{"formula": "CaAgI3", "sg": "R-3", "case": "(10-17) surface", "xc": "DFT-r2SCAN", "surface energy [J/m2]": 0.1}